When the Si–N bond-breaking reaction between NH$_{2}$O⁻ and a cluster mimicking silicon nitride (SiF$_{3}$-N(SiH$_{3}$)$_{2}$) under aqueous conditions (explicit solvation by 3 further H2O, 1 mol dm⁻³ etchant, by an associative mechanism) is calculated with r²SCAN-D4/SMD//B3LYP-D4 (remark: this method missed its lab check), the TS4 Gibbs free energy w.r.t. reactants at infinite separation (Si–O bond making, 25 °C) is -43.2 kJ mol⁻¹, the ΔG(separated reactants → adduct Int4) at 25 °C is -60.5 kJ mol⁻¹, the G(TS5) − G(separated reactants) for H transfer at 25 °C is -55.7 kJ mol⁻¹, the relative Gibbs energy of intermediate 5 (adduct, 25 °C, separated reactants = 0) is -61.3 kJ mol⁻¹ and the free energy of the product complex with respect to the isolated reactants at 25 °C is -94.4 kJ mol⁻¹.
We ran DFT (r2SCAN) on vacancy-assisted nickel migration in W in Im$\bar{3}$m (W-site substitutional–vacancy pair, vacancy also on the W site) (remark: not checked against measurements) and found that its activation energy for migration in three dimensions is 1.76 eV, its energy of the highest solute–vacancy exchange transition state above the lowest-energy solute–vacancy pair is 0.83 eV and its solute–vacancy binding energy (positive = attractive) is 0.27 eV.
When arsenic on the silicon site neighboring magnesium on the silicon site (As$_{Si}$–Mg$_{Si}$) in α-quartz SiO$_{2}$ (charge 0, spin 1/2, about C1 symmetry, nucleus: O with 2 Si at 1.61 to 1.63 Å, 5.03 Å from the atom with the most spin) is calculated with hybrid DFT (HSE06) (remark: HSE06, which gave the structure, may spread the hole too far), the principal component of A(¹⁷O) with the smallest absolute value is 0.28 MHz, the intermediate-magnitude principal value of the ¹⁷O hyperfine tensor is 0.37 MHz, the oxygen-17 hyperfine interaction tensor eigenvalue farthest from zero is -12.7 MHz and the A$_{iso}$^core(¹⁷O) is 3.47 MHz.
When monoclinic (P21/c) Hf0.5Zr0.5O2 with In on 18.8% of the cation sites and compensating vacancies on 4.69% of the O sites (stress-free, one quasi-random Hf13Zr13In6O61 cell) is calculated with DFT-PBEsol (remark: not checked against measurements), the shortest edge length of the pseudo-cubic unit cell is 5.163 angstrom, the middle pseudocubic lattice parameter is 5.179 angstrom and the max(a$_{pc}$, b$_{pc}$, c$_{pc}$) is 5.309 angstrom.
When the reaction In(CH3)3(g) + H* → In(CH3)2* + CH4(g) (exchange with a surface group; the molecule's C atom bonds to the surface group's H atom, and the rest of the molecule stays on the surface) at a surface P atom on H-covered In0.5Ga0.5P(001)-2×2 (one H on each dimer, 1.28 nm² cell) is calculated with ωB97M-V//r²SCAN+rVV10 (remark: not checked against measurements; one random arrangement of the alloy), the ΔE‡ (from the adsorbed state) is 1.12 eV, the E$_{TS}$ − E(separated reactants) is 0.05 eV, the barrier for the back reaction of the adsorbed products is 1.53 eV and the overall kinetic barrier for reaction and desorption (largest cumulative climb between any state and a later one) is 1.12 eV.
We ran rev-vdW-DF2 on the elementary step Mo(NH$_{2}$)(CO)$_{2}$* → Mo(NH)(CO)$_{2}$* + H* on β-Mo$_{2}$N(001) (Mo/N termination) (remark: this method missed its lab check; the surface itself rearranges) and found that its energy barrier for the surface reaction from the adsorbed initial state is 1.89 eV.
When the asymmetric 48.9° grain boundary (1 -4 0)/(-10 -2 7) (Σ51) in fcc Al is calculated with RPBE (remark: not checked against measurements), the grain boundary energy is 0.5 J m-2.
When the reaction N-H* + MoOF4 → N-MoOF3* + HF at a full inhibitor layer of acetic acid (bound by AcOH + NH2* → C2H3O2* + NH3; 4.3 per nm²), less one molecule per cell, on amorphous Si3N4 with 4.3 NH2 and 4.3 NH per nm² (1.16 nm² cell) is calculated with r²SCAN+rVV10 (remark: not checked against measurements; its edge-sharing tetrahedra may be unusually reactive; one patch of a glass that a learned potential made; the slab has a lower form), the energy of the transition state with respect to the separated reactants is -0.15 eV, the barrier height measured from the adsorbed state is 1.11 eV, the increase in TS energy caused by the inhibitor, relative to the uninhibited surface, each at its best site is 0.51 eV, the reaction energy before product desorption, relative to the separated reactants is -0.82 eV and the ΔE$_{rxn}$ (separated reactants → separated products) is -0.18 eV.
We ran optB88-vdW//rev-vdW-DF2 on RuF* dissociation to Ru* and F* on Ru(0001) at a preadsorbed B coverage of 23.6 nm⁻² (slab cell with a surface area of 1.02 nm²) (remark: the same calculation in rev-vdW-DF2 missed its lab check on clean surfaces' barriers; the surface itself rearranges; the layer rearranges into a lower form than its reference; the layer has a lower arrangement that the search missed; the search may have missed a lower arrangement of the layer; only an estimate, as no saddle converged; the top lies below the separated reactants or products) and found that its E$_{a}$,rev (from separately adsorbed products) is 0.59 eV.
We ran scalar-relativistic Hartree-Fock on the Rb–Ir pair (neutral atoms, isolated) (lowest-energy state found, zero impact parameter, as a function of c.m. collision energy) (remark: not checked against measurements) and found that its distance of closest approach r$_{0}$ at E = 300 eV is 0.948 angstrom, its distance of closest approach r$_{0}$ at E = 1000 eV is 0.703 angstrom and its distance of closest approach r$_{0}$ at E = 3000 eV is 0.516 angstrom.
We ran PBEsol ΔSCF on HSE06 geometries on a Si atom (bonded to 3 O at 1.62 to 1.68 Å and 1 C at 1.85 Å; 2.6 Å from the defect's centre; 0.9 Å into the amorphous SiO2 from the interface at the C face (000-1) of 4H-SiC) at an O vacancy (charge -1; spin moment 1 μB; 1.7 Å into the amorphous SiO2 from the interface at the C face (000-1) of 4H-SiC) in a stack of SiO2 on the polar faces of 4H-SiC (remark: atoms' shifts narrowly missed their lab check; one small model of the interface; the frozen core made Si's shifts 12% too large in test molecules) and found that its contribution of initial-state effects to the silicon 2p XPS shift compared with the same atom without the defect is -0.59 eV and its final-state contribution to the Si 2p core-level shift relative to the same atom without the defect is -0.11 eV.
When wurtzite Ga0.75Sc0.25N with Y on 12.5% of the cation sites (stress-free, one quasi-random Ga30Sc12Y6N48 cell, uniform polarization reversal through the layered hexagonal structure) is calculated with DFT (r2SCAN), the spontaneous polarisation along c, taken as half the switched charge is 107.3 μC/cm².
We ran HSE06 on r²SCAN geometries on an O atom (bonded to 1 In, 1 Ga and 1 Zn; 3.11 Å from the defect) at an O vacancy (charge +2; the missing O was bonded to 2 In and 1 Ga; nearest metals Ga at 2.1 Å, In at 2.4 Å, In at 2.8 Å, Ga at 3.5 Å and In at 3.8 Å) in a-InGaZnO$_{4}$ model prepared by cooling at 270 K/ps (remark: such values missed their lab check; a learned potential made the glass; includes a lasting rearrangement of the glass) and found that its ¹⁷O NMR quadrupolar coupling parameter C_Q is 4.58 MHz.
We ran optB88-vdW//rev-vdW-DF2 on adsorbed SiHF$_{2}$ on Mo(321) (remark: the same calculation in rev-vdW-DF2 missed its lab check) and found that its formation energy relative to HF(g), SiH$_{4}$(g) and H$_{2}$(g) is -4.54 eV.
We ran rev-vdW-DF2 on r²SCAN+rVV10 geometries on single Li adatom on a defect-free, free-standing h-BN monolayer (remark: the same calculation in r2SCAN+rVV10 missed its lab check) and found that its E$_{bind}$ at the most favourable binding site, free-atom reference, positive when bound is 0.18 eV and its E$_{TS}$ (through-sheet penetration, free atom = 0) is 6.54 eV.
When the etch step *NiF + *F → NiF2(g) (the Ni is an adatom, and takes F from the terrace) on (110) NiAl with 9.7 F nm⁻² on its terrace (0.92 nm² slab cell) is calculated with rev-vdW-DF2//r²SCAN+rVV10 (remark: not checked against measurements), the E$_{rxn}$ to the adsorbed product (lowest-energy configuration found) is 0.02 eV.